Computed values

hydroxylated anatase TiO₂(001) surface (4.7 terminal OH/nm²), O atom (bonded to H and C, and to Ti of the surface) of intact adsorbed iPrOH, coverage 0.78 per nm² | r²SCAN+rVV10 (remark: the real surface's full reconstruction is left out) | d(O–H): 0.96 Å | d(O–C): 1.47 Å | O(adsorbate)-Ti(surface) bond distance: 2.16 Å | vertical distance above the highest heavy atom of the adsorbate-free surface: 0.5 Å